DFT results

- MgZnO2 (Pmc21) with Nb on 12.5% of the Mg sites (2.6×10²¹ cm⁻³), ordered alloy, periodic array of neutral dopants, at the undoped r2SCAN lattice, no spin-orbit coupling: r2SCAN (remark: not checked against measurements) mean energy of the minority-spin Nb d level in the conduction band (above the valence band edge) 5.93 eV, bottom of the minority-spin Nb d level in the conduction band (above the valence band edge) 5.42 eV, top of the minority-spin Nb d level in the conduction band (above the valence band edge) 7.38 eV, filling of the minority-spin Nb d level in the conduction band 0.0 %, share on Nb of the minority-spin Nb d level in the conduction band 59 %